Simulation summary

rVV10 predicts that C2H4Sb4 (#14) has a density of states N(E) averaged over approximately EF ± 0.4 eV of 0.174 states/eV per atom. PBEsol predicts that Ta6CrOsRu4 (Immm) (at 1.5 GPa) has a density of states N(E) averaged over approximately EF ± 0.4 eV of 0.871 states/eV per atom. rVV10+U gives Ca2LaIn9 (I4/mmm) a density of states N(E) averaged over approximately EF ± 0.4 eV of 0.520 states/eV per atom. r2SCAN predicts that AuZn5 (#11) ((010)-plane biaxial strain: -2.25%) has a density of states N(E) averaged over approximately EF ± 0.4 eV of 0.244 states/eV per atom, a strain energy Es of 6.446 meV/atom and an average in-plane stress (tensile positive) of -2.376 GPa.